Computed values

harmonic transition-state theory on RPBE//rev-vdW-DF2 gives the reaction HI* → H* + I* on Ru(0001) precovered with 0.6 cymene per nm² (1.59 nm² cell, cymene: p-cymene) (remark: the path may rise further; any barrier to entering the layer is left out; only an estimate, as no saddle converged) a log10 of the reactive sticking coefficient at 300 °C, neglecting site blocking by the layer of -2.5.